Computed values

Compound, Space group, Case, Functional, Remark, Result
TlTaS3, Pnma, "temperature: 600, bands: hse06, carriers: electrons, doping: 19", r2SCAN's bands fitted to HSE06's (with spin-orbit coupling), -, "electronic band gap used (HSE06 hybrid functional, spin-orbit effects included) 0.92 eV"
NaAuO2, Cmcm, -, r2SCAN, -, ρ 7.16 g/cm3; energy relative to the most stable decomposition products 52 meV per atom; cohesive energy per atom 3.37 eV atom⁻¹
HgGe2Si2O7, P-1, -, HSE06, without LO-TO splitting, highest-frequency Γ mode without LO–TO splitting 1166 1/cm
CeTh7O16, Fm-3m, temperature: 300, Boltzmann equation in r2SCAN, -, "average lattice thermal conductivity at 300 K from the Boltzmann transport equation with r2SCAN 10.40 W m-1 K-1; κ_lat along the lowest-conductivity axis (T = 300 K, r²SCAN) 10.4 W m-1 K-1; ratio of κL in the most conductive direction to that in the least conductive at 300 K (Boltzmann transport, r²SCAN) 1.00; ⟨Γ/ω⟩ (phonon BTE, r2SCAN, 300 K) 2.01 %"